We ran GGA-PBEsol on hafnium substituting for titanium (next to 4 Ir, 4 Rh and 4 Ti) in Ti3IrRh2 (P4/mmm, #123) (1 out of 12) and found that its substitution energy is 0.03 eV.
When arsenic substituting for phosphorus (site 5 of 8) in ordered In0.875Ga0.125P (Cm, #8) (1 out of 16) is calculated with SevenNet-l3i5 (machine-learned potential), the substitution energy is -0.07 eV.
When gold substituting for copper (next to 7 Cu, 2 Ni and 3 Zn) in NiCu7Zn4 (P-1, #2) (1 out of 14) is calculated with SevenNet-0 (machine-learned potential), the substitution energy is -0.05 eV.
We ran r2SCAN+D3(BJ)-ATM on a substitutional lithium dopant in bcc vanadium metal (1 out of 32) and found that its substitution energy is 1.80 eV.
When bromine substituting for sulfur (4-fold site) in trivanadium tetrasulfide (P63/m, #176) (1 out of 16) is calculated with HSE (remark: doubtful: it includes the strain energy of another functional's geometry), the substitution energy is 0.57 eV.
We ran r²SCAN on Mo substituting for Cr (site 2 of 2) in Cr4AuGeC2 (P-6m2) (1 in 16) (remark: doubtful: the cells may be in different spin or electronic states, so their differences needn't come from the stated change) and found that its substitution energy is -3.80 eV.
When cobalt substituting for rhodium (site 1 of 3) in Sc2Ir3Rh3B4 (P2/m, #10) (1 out of 6) is calculated with r²SCAN (remark: doubtful: it includes the strain energy of another functional's geometry), the substitution energy is 0.56 eV.
We ran r2SCAN+SOC on mercury substituting for indium in indium monobismuthide (P-6m2, #187) (1 out of 18) (remark: doubtful) and found that its substitution energy is -0.12 eV.
When zinc substituting for magnesium in MgZr2N3 (Pnma, #62) (1 out of 8) is calculated with r²SCAN, the substitution energy is 2.39 eV.
We ran r2SCAN-L on molybdenum substituting for platinum in PtTe (R-3m, #166) (1 out of 14) (remark: doubtful: it includes the strain energy of another functional's geometry) and found that its substitution energy is 1.29 eV.
When hydrogen substituting for oxygen in hexagonal delafossite YCuO2 (1 out of 16) is calculated with r2SCAN+rVV10 (remark: doubtful: it includes the strain energy of another functional's geometry), the substitution energy is 5.83 eV.
When barium substituting for strontium in strontium hafnium oxide (Pnma, #62) (1 out of 8) is calculated with rev-vdW-DF2 (remark: doubtful: it includes the strain energy of another functional's geometry), the substitution energy is 0.16 eV.
We ran HSE on Pb substituting for Al in Al (I4/mmm) (1 in 36) and found that its substitution energy is 1.53 eV.
When gallium substituting for tin (site 1 of 2) in Pd12CuSn3 (P4/mmm, #123) (1 out of 6) is calculated with PET-OMAD-S (machine-learned potential), the substitution energy is 0.24 eV.
We ran r²SCAN on bismuth substituting for aluminum in silver aluminum ditelluride (I-42d, #122) (1 out of 8) and found that its substitution energy is 1.73 eV.
When cadmium substituting for indium in diindium selenide (P63/mmc, #194) (1 out of 16) is calculated with GGA-PBEsol, the substitution energy is -0.04 eV.
When Mo substituting for Nb in CrNbCN (R3m) (1 in 7) is calculated with GGA-PBEsol, the substitution energy is 1.34 eV.
We ran r²SCAN on antimony substituting for germanium (4-fold site) in BaIrGe3 (I4mm, #107) (1 out of 15) and found that its substitution energy is -0.11 eV.
We ran MACE-MPA-0 (machine-learned potential) on silicon substituting for germanium in LaAg2SnGe (I4mm, #107) (1 out of 5) and found that its substitution energy is 0.08 eV.
When antimony substituting for niobium in cubic Laves phase NbCo2 (1 out of 8) is calculated with TM (remark: doubtful: it includes the strain energy of another functional's geometry), the substitution energy is 0.13 eV.
When titanium substituting for molybdenum in MoIr3 (P63/mmc, #194) (1 out of 6) is calculated with MACE-MPA-0 (machine-learned potential), the substitution energy is -1.24 eV.
When Nb substituting for Ta in Ta2PdSe6 (C2/m) (1 in 6) is calculated with rev-vdW-DF2, the substitution energy is -0.15 eV.
When Br substituting for S in AgSO4 (P-1) (1 in 6) is calculated with r2SCAN+rVV10 (remark: doubtful: it includes the strain energy of another functional's geometry), the substitution energy is 7.79 eV.
When phosphorus substituting for selenium (site 2 of 3) in barium triselenide (P21212, #18) (1 out of 24) is calculated with GGA-PBEsol, the substitution energy is 1.56 eV.